Calculated properties

optB86b-vdW on r²SCAN geometries predicts that gold at the aluminum position (AuAl) in platinum dialuminide [Fm$\bar{3}$m, no. 225] (chemical-potential range limited by precipitation of the pure elements or by vacancies forming spontaneously, without other compounds as competing phases) (remark: not checked against measurements) has a solution energy (Pt-rich, Au from bulk Au) of -0.01 eV and a solution energy (Al-rich, Au from bulk Au) of 1.32 eV. DD-PBE0 on r²SCAN geometries gives an Ni atom dissolved interstitially in amorphous MgSiO$_3$ (charge q = +3, E$_F$ − E$_{VBM}$ = E$_g$/2, mean of the per-cell minimum-energy sites) (remark: not checked against measurements; a learned potential made the glass; charge or spin leaves the guest in some cells; the glass settled further in some cells; this method may prefer other sites) a solution energy (against a free Ni atom) of -0.03 eV. RPBE on rescaled r²SCAN geometries gives I trapped at a vacancy of Si in RhSi [Pnma] (I next to 6 Rh and 4 Si, including the vacancy's formation, I taken from I2 gas, removed Si referred to the pure element) (remark: not checked against measurements) a solution energy (without zero-point energy) of 3.91 eV and a solution energy (with zero-point energy from r2SCAN) of 3.94 eV. DFT-r2SCAN predicts that chlorine trapped by the nitrogen vacancy in dititanium nitride [P4$_2$/mnm, no. 136] (Cl coordinated by 6 Ti, vacancy formation energy included, Cl referenced to Cl$_2$ gas and removed N to elemental N) (remark: not checked against measurements) has a solution energy (without zero-point energy) of 4.15 eV and a solution energy (with zero-point energy) of 4.21 eV. RPBE on rescaled r²SCAN geometries predicts that boron trapped by the cobalt vacancy in cobalt disilicide [Fm$\bar{3}$m, no. 225] (B coordination: 8 Si, incl. E$_f$(V_Co) vs. elemental Co, B source: B$_2$H$_6$, H$_2$ released) (remark: not checked against measurements) has a solution energy (without zero-point energy) of 1.68 eV and a solution energy (with zero-point energy from r2SCAN) of 1.32 eV. optB86b-vdW on r²SCAN geometries gives vanadium at the aluminum position in niobium trialuminide [I4/mmm, no. 139] (most stable of the symmetry-inequivalent sites) (remark: not checked against measurements) a solution energy (against bulk V and bulk Al) of 1.36 eV. RPBE on r²SCAN geometries gives tin at the titanium position (SnTi) in titanium nitride [Fm$\bar{3}$m, no. 225] (chemical-potential range limited by precipitation of the pure elements or by vacancies forming spontaneously, without other compounds as competing phases) (remark: not checked against measurements) a solution energy (Ti-rich, Sn from bulk Sn) of 5.63 eV and a solution energy (N-rich, Sn from bulk Sn) of 3.86 eV. DFT-r2SCAN predicts that cobalt at the nickel position (CoNi) in Ni$_2$Al$_3$ [P$\bar{3}$m1, no. 164] (chemical-potential range limited by precipitation of the pure elements or by vacancies forming spontaneously, without other compounds as competing phases) (remark: not checked against measurements) has a solution energy (Ni-rich, Co from bulk Co) of 0.58 eV and a solution energy (Al-rich, Co from bulk Co) of -1.02 eV. DFT-r2SCAN predicts that tin at the boron position (SnB) in titanium diboride [P6/mmm, no. 191] (remark: not checked against measurements; may not be converged with the cell's size) has a solution energy (against bulk Sn and bulk B) of 8.98 eV. DFT-r2SCAN gives vanadium at the silicon position in nickel disilicide [Fm$\bar{3}$m, no. 225] (chemical-potential range limited by precipitation of the pure elements or by vacancies forming spontaneously, without other compounds as competing phases) (remark: not checked against measurements) a solution energy (Ni-rich, V from bulk V) of -0.21 eV and a solution energy (Si-rich, V from bulk V) of -0.04 eV. DFT-r2SCAN gives an In atom dissolved interstitially in amorphous La$_2$O$_3$ (charge q = +3, E$_F$ − E$_{VBM}$ = E$_g$/2, mean of the per-cell minimum-energy sites) (remark: not checked against measurements; a learned potential made the glass; the glass settled further in some cells) a solution energy (against bulk In) of 0.05 eV and a solution energy (against a free In atom) of -2.35 eV. r²SCAN+rVV10 on rescaled r²SCAN geometries predicts that oxygen trapped by the titanium vacancy in TiTaN$_2$ [I4$_1$/amd, no. 141] (O next to 1 Ti and 2 Ta and 3 N, including the vacancy's formation, O taken from O2 gas, removed Ti referred to the pure element) (remark: not checked against measurements; the real crystal is probably full of vacancies, unlike this ideal one) has a solution energy (without zero-point energy) of 1.01 eV and a solution energy (with zero-point energy from r2SCAN) of 1.08 eV. rev-vdW-DF2 on r²SCAN+rVV10 geometries predicts that one HF molecule in amorphous-phase GeS$_2$ (lowest-energy site in one cell, centered 3.19 Å from the nearest atom of the pristine glass, shortest contact H–S 2.21 Å) (remark: not checked against measurements; a learned potential made the glass) has a solution energy (from the free gas, negative if bound) of -0.44 eV. PBEsol on r²SCAN geometries gives an Zr atom dissolved interstitially in amorphous W$_{64}$B$_{20}$N$_{16}$ (initially placed in the largest voids and relaxed, averaged over sites) (remark: not checked against measurements; a learned potential made the glass) a solution energy (against bulk Zr) of -0.39 eV. DFT-r2SCAN predicts that fluorine trapped by the nitrogen vacancy in Ta$_5$N$_6$ [P6$_3$/mcm, no. 193] (F coordinated by 4 Ta and 4 N, vacancy formation energy included, F from HF releasing H$_2$, removed N referenced to elemental N) (remark: not checked against measurements; the real crystal is probably full of vacancies, unlike this ideal one) has a solution energy (without zero-point energy) of 2.36 eV and a solution energy (with zero-point energy) of 2.30 eV. r²SCAN+rVV10 predicts that one Ne atom in amorphous-phase MgAl$_2$O$_4$ (lowest-energy site in one cell, centered 2.33 Å from the nearest atom of the pristine glass, shortest contact Ne–O 2.49 Å) (remark: not checked against measurements; a learned potential made the glass) has a solution energy (from the free gas, negative if bound) of 0.47 eV and a zero-point correction to the solution energy of 0.04 eV. PBEsol on r²SCAN geometries gives Cr on Si's site in Pd2Si [P-62m] (the lowest of the inequivalent sites) (remark: not checked against measurements) a solution energy (against bulk Cr and bulk Si) of 2.98 eV. PBEsol on r²SCAN geometries gives a single Ir interstitial in borosilicate glass containing four B per 15 Si atoms (charge q = +2, E$_F$ − E$_{VBM}$ = E$_g$/2, mean of the per-cell minimum-energy sites) (remark: not checked against measurements; the glass is a bond-switching model) a solution energy (against bulk Ir) of 8.33 eV and a solution energy (against a free Ir atom) of -0.04 eV. RPBE on r²SCAN geometries predicts that tantalum at the tungsten position (TaW) in tungsten carbide [P$\bar{6}$m2, no. 187] (remark: not checked against measurements) has a solution energy (against bulk Ta and bulk W) of -0.14 eV. optB86b-vdW on r²SCAN geometries gives substitutional indium (InHf) in hafnium [P6$_3$/mmc, no. 194] (remark: not checked against measurements) a solution energy (against bulk In) of -0.35 eV. optB86b-vdW on r²SCAN geometries gives hafnium at the tantalum position (HfTa) in tantalum disilicide [P6$_2$22, no. 180] (chemical-potential range limited by precipitation of the pure elements or by vacancies forming spontaneously, without other compounds as competing phases) (remark: not checked against measurements) a solution energy (Ta-rich, Hf from bulk Hf) of -0.16 eV and a solution energy (Si-rich, Hf from bulk Hf) of -1.52 eV. DFT-r2SCAN gives an Ir atom dissolved interstitially in amorphous MgSiO$_3$ (charge q = +3, E$_F$ − E$_{VBM}$ = E$_g$/2, mean of the per-cell minimum-energy sites) (remark: not checked against measurements; a learned potential made the glass) a solution energy (against bulk Ir) of 6.23 eV and a solution energy (against a free Ir atom) of -0.88 eV. rev-vdW-DF2 on r²SCAN+rVV10 geometries gives one Ne atom in amorphous-phase SnO$_2$ (lowest-energy site in one cell, centered 2.38 Å from the nearest atom of the pristine glass, shortest contact Ne–O 2.49 Å) (remark: not checked against measurements; a learned potential made the glass) a solution energy (from the free gas, negative if bound) of 0.33 eV. PBEsol on r²SCAN geometries gives interstitial Li in ZrSi2 [Cmcm] (remark: not checked against measurements) a solution energy (against bulk Li) of 0.90 eV.